Simulation summary

Crystal & Symmetry & Case & Functional & Remark & Result \\
\hline
YbCeSe$_3$ & Cmcm & (100) slab, 8.0 Å thick layer & DFT-r2SCAN & 4f levels left out & electron affinity 5.07 eV \\
ZrNbCu2Si4 & P4mm & neutral Si-on-Cu antisite, 32-atom cell & DFT-HSE06 & - & density of states within about 0.4 eV of the Fermi level 0.206 states/eV per atom \\